monoclinic HfO2 [No. 14], pair made of a niobium dopant on a hafnium site and a calcium dopant on a hafnium site, charge -2, spin 1/2, about C1 symmetry, nucleus: Nb with 7 O at 1.95 to 2.27 Å, part of the defect and with the most spin by HSE06 (remark: transition-metal guests' couplings missed their lab check; the orbital term is left out, and may be large) => anisotropic hyperfine constant b of ⁹³Nb (A∥ = a + 2b) -102 MHz